r2SCAN on HSE06 geometries gives interstitial N in zinc-blende GaAs [F-43m] (charge 0, spin 1/2, about C2v symmetry, nucleus: As with 4 Ga at 2.43 to 2.46 Å, 3.67 Å from the atom with the most spin, mean of 4 alike) (remark: the isotropic part lacks core polarization; in a test radical the isotropic part was over 25% off the all-electron value) an isotropic ⁷⁵As hyperfine coupling a of 41.7 MHz and an axial ⁷⁵As hyperfine coupling b (A∥ = a + 2b) of 7.39 MHz.